Simulation summary

crystal; symmetry; system; method; remark; result
gas-phase dissociative electron attachment e⁻ + ScCp2(SiH3) → ScCp2 + SiH3⁻; -; -; r2SCAN-D4//ωB97X-D3(BJ); not checked against measurements; reaction threshold energy from thermochemistry at 0 K 1.07 eV
gaseous SeH(NHMe); -; name: hydrido(methylamido)selenium; G0W0@ωB97X-D3(BJ)//ωB97X-D3(BJ); -; ionization energy of occupied level 7, counted from the highest, degenerate levels grouped 16.7 eV
Ge(001)-(2×1):Cl; -; neutral N atom on Ge's site, 1.28 nm² cell; HSE06-D3(BJ)//r2SCAN+rVV10; "r2SCAN+rVV10 missed its lab check; includes a rearrangement of the surface"; "E(layer 2) − E(layer 9) -0.93 eV; E_seg(9→3), inter-row site, negative = favourable 0.14 eV; segregation energy from the ninth to the fourth atomic layer (between the dimer rows), negative if favourable 0.08 eV"
non-crystalline In–Ga–Zn oxide with [In]:[Ga]:[Zn] = 3:2:1; -; O atom (bonded to 2 In and 1 Ga at 1.82 to 2.33 Å), defect-free, quenched sample 5; DFT-r2SCAN; "such values missed their lab check; a learned potential made the glass"; "electric quadrupole coupling constant C_Q of the O-17 nucleus 5.39 MHz; asymmetry parameter η of the electric field gradient tensor 0.33"
amorphous SiBCN with 8% H (modelled as Si28B24N54C8H10); -; reaction Si-N + CH3OH → Si-OCH3 + H-N of one molecule with one Si-N bond, at one 1.78 Å bond picked as typical, with the attacked Si bonded to 4 N, and the leaving N to 3 Si at angles of 111° and 122° to the bond; rev-vdW-DF2 on r2SCAN+rVV10 geometries; "not checked against measurements; the glass is a bond-switching model; this glass's gap and easiest reactions may be those of defects"; reactant complex energy with respect to the isolated molecule and the empty glass 1.41 eV
Re; P63/mmc; Pt on Re's site at the I2 stacking fault on (0001); RPBE on r2SCAN geometries; not checked against measurements; "segregation energy at the site closest to the fault plane (negative = bound) 0.266 eV; E_seg at the most stable site near the fault, negative for binding 0.011 eV"
non-crystalline In–Ga–Zn oxide with [In]:[Ga]:[Zn] = 4:1:1; -; "In atom (bonded to 5 O; to 6 O without the defect; 2.39 Å from the defect) at an O vacancy (charge 0; the missing O was bonded to 3 In and 2 Zn; nearest metals In at 1.5 Å, In at 2.3 Å, In at 2.4 Å, Zn at 2.4 Å and Zn at 2.5 Å)"; DFT-r2SCAN; "not checked against measurements; a learned potential made the glass; with the core hole its sign may differ"; "initial-state In 1s binding energy relative to the average for indium in the defect-free film 0.09 eV; defect-induced initial-state shift in the In 1s binding energy of the same atom 0.40 eV"
outward diffusion of N at the Si-terminated C49-TiSi2(021) surface; -; axes a < c < b, the most weakly bound atom of an adsorbed layer of 4.9 N atoms/nm² (4 per cell), with the others left on the surface, from its most stable site 2.37 to 4.73 Å deep to that up to 2.37 Å deep; r2SCAN+rVV10 + harmonic transition-state theory on rescaled rev-vdW-DF2 geometries and vibrations; "not checked against measurements; the real surface would probably be partly covered by its own adatoms; a lower minimum on the inner side makes the barrier from there higher"; "rate constant at 200 °C expressed as log₁₀(k/s⁻¹) -3.4; rate constant at 300 °C expressed as log₁₀(k/s⁻¹) -0.5; rate constant at 400 °C expressed as log₁₀(k/s⁻¹) 1.5"
clean Mo(110) surface; -; "C atom (in C3H11AlN; bonded to 3 H and N; one of 3 alike) of reacted AlH3(NMe3) (split into C3H11AlN (on Mo) and H (on Mo)), coverage 0.89 per nm²"; r2SCAN on r2SCAN+rVV10 geometries; other products may be lower; "atoms-in-molecules (AIM) charge on C in the ground state 0.27 e; initial-state C 1s CLS range over like atoms (max − min) 0.05 eV"
C-type yttrium sesquioxide; -; Al substituting for Y next to Hf substituting for Y, charge -1, C1 symmetry, local vibrational mode: the highest of 2 found about its light atoms, mainly a stretch of O-Al; RPBE at r2SCAN's lattice; its lab check passed, but had no case like this; harmonic wavenumber 703 cm^-1
amorphous ternary oxide containing indium and gallium in a mole ratio of 1 to 2; -; "Ga atom (with a share of the trapped electrons; neighbours O at 1.90, 1.91 and 1.92 Å; nearest metal In at 2.68 Å; 2.62 Å from the defect) at an O vacancy holding one H (charge -1; as H on metal; the missing O was bonded to 3 Ga; nearest metals Ga at 2.0 Å, Ga at 2.0 Å, Ga at 2.6 Å, In at 3.2 Å and Ga at 3.3 Å)"; r2SCAN ΔSCF; "not checked against measurements; a learned potential made the glass; metals trap two of the electrons, and in HSE06 such forms are almost never as stable as charge +1; without the cell's charged background, about 0.2 eV higher per unit of positive charge"; E_B(Ga 2p) − ⟨E_B(Ga 2p, defect-free film)⟩ -0.78 eV
antipolar orthorhombic (Pbca) ZrO2 doped with 6.25 cat.% Nd, charge-compensated by oxygen vacancies on 1.56% of the O sites; -; clamped to the polar phase's (111) plane at -2% biaxial strain, in its own lowest orientation, one quasi-random Zr30Nd2O63 cell; DFT-PBEsol; not checked against measurements; "pseudocubic short-axis length 5.013 angstrom; second-longest pseudocubic lattice parameter 5.071 angstrom; largest pseudocubic lattice parameter 5.233 angstrom"
Zn4SeS3; No. 215; Ru substituting for Zn, an ordered alloy; DFT-r2SCAN; this charge state isn't settled; "Ru–S nearest-neighbour bond length for charge 0 2.37 angstrom; off-center displacement of Ru (charge state 0) 0.10 angstrom"
reaction Ni(tmeda)Cl2* → NiCl2* + tmeda* on Al/Ni-terminated NiAl(110) precovered with 7.3 CH3 per nm²; -; 1.64 nm² cell, tmeda: tetramethylethylenediamine; RPBE//rev-vdW-DF2; "any barrier to entering the layer is left out; DFT didn't follow the whole path; may be bound too weakly, as this method favours another spin"; apparent activation barrier, referenced to the gas-phase reactant 1.81 eV
the gas-phase silylation BBr3 + Si2Cl6 → BBr2SiCl3 + SiBrCl3; -; -; transition-state theory with Eckart tunneling on r2SCAN-D4//ωB97X-D3(BJ); not checked against measurements; "log10 of the high-pressure-limit rate constant (cm³ molecule⁻¹ s⁻¹) at 100 °C -49.6; log10 of the high-pressure-limit rate constant (cm³ molecule⁻¹ s⁻¹) at 200 °C -42.5; log10 of the high-pressure-limit rate constant (cm³ molecule⁻¹ s⁻¹) at 300 °C -37.8; log10 of the high-pressure-limit rate constant (cm³ molecule⁻¹ s⁻¹) at 400 °C -34.5"
a shorted capacitor of polar (Pca21) HfO2 (001) between W(110) electrodes; -; 8 cation planes thick, bcc W strained to fit the film, abrupt single-domain model, polarization counted from cubic fluorite, with 1/2 O added for each outermost cation at its top interface, polarized away from the top interface; r2SCAN+rVV10; not checked against measurements; out-of-plane E-field in the film (negative if depolarizing) 1.8 MV/cm
ferroelectric orthorhombic HfO2 (space group Pca21) with 1.56% of the anion sites occupied by N and 1.56% by H; -; stress-free, Hf32O62NH cell; DFT-PBEsol; -; "one third of the trace of the static dielectric tensor at fixed strain 22.2; ε_a at fixed strain (static, long axis) 20.1; static dielectric constant along b at fixed strain 24.0; static dielectric constant parallel to the polarization axis c at constant strain 22.6"
Si2H6(ads) → SiH3SiH2(ads) + H(ads) on tetragonal WSi2(112) (Si termination, Si precoverage 14.5 nm⁻²); -; 1.24 nm² cell; optB88-vdW//rev-vdW-DF2; "not checked against measurements; the surface itself rearranges; the layer rearranges into a lower form than its reference; an adsorbed state may be short-lived; the search may have missed a lower arrangement of the layer"; reaction energy at infinite separation of the adsorbed species -1.30 eV
a 5-atom Sb cluster on TiN(111), with a full layer of O in the places of the next N; -; lowest form found, unreacted with the surface; r2SCAN+rVV10; "this method missed its lab check; an idealized termination"; "energy released per atom when isolated adatoms aggregate into the cluster (positive if exothermic) 1.81 eV; energy cost of splitting off one atom as an isolated adatom 1.96 eV; mean adsorption energy per atom relative to free atoms (positive = exothermic) 2.45 eV; energy to split into supported clusters of 3 and 2 atoms 2.21 eV"
the gas-phase ion-pair formation e⁻ + Pt(CO)2(NMe3) → Pt(CO)2⁻ + NMe3⁺ + e⁻; -; -; r2SCAN-D4//ωB97X-D3(BJ); not checked against measurements; reaction threshold energy from thermochemistry at 0 K 7.05 eV
(110)-oriented silicon with hydrogen surface termination outside the reaction site; -; band of the bend of SiH bonded to three Si (4 modes per cell) at the reacting site before the step Br* + H* → HBr(g) (at two bonded surface atoms (Ge-Br and Ge-H)), 1.3 nm² cell; DFT-PBEsol; "not checked against measurements; rough, from few k-points"; total in-plane IR intensity per cell (both components added) 800 km/mol
amorphous ternary oxide containing gallium and zinc in a mole ratio of 1 to 1; -; "O atom (bonded to 3 Ga; 2.76 Å from the defect) at interstitial H (charge +1; as a hydroxyl; nearest metals Zn at 2.4 Å, Ga at 2.4 Å, Zn at 2.4 Å, Ga at 2.6 Å and Zn at 3.0 Å)"; LAK on r2SCAN geometries; "such values missed their lab check; a learned potential made the glass"; electric quadrupole coupling constant C_Q of the O-17 nucleus 5.79 MHz
clean Ta(110) surface; -; "surface Ta atom (bonded to 10 Ta, and to Ge of the adsorbate; 0.1 Å above the adsorbate-free surface's top heavy atom) beside reacted GeH4 (split into GeH (on Ta) and 3 × H (on Ta)), coverage 0.81 per nm²"; r2SCAN+rVV10; other products may be lower; "shortest Ta–Ta bond 2.81 angstrom; max. Ta-Ta bond distance 3.33 angstrom; Ta–Ge(ads) bond length 2.92 angstrom"
monoclinic hafnium(IV) oxide; No. 14; Se substituting for O, charge +1, spin 1/2, on the O site with 3 Hf at a mean 2.08 Å, about C1 symmetry, nucleus: O with 3 Hf at 2.08 to 2.16 Å, 3.02 Å from the atom with the most spin; r2SCAN on HSE06 geometries; "this charge is never the stable one; in a test radical the isotropic part was over 25% off the all-electron value"; "¹⁷O isotropic hyperfine coupling constant -8.86 MHz; anisotropic ¹⁷O hyperfine coupling constant b (A∥ = a + 2b) -4.16 MHz"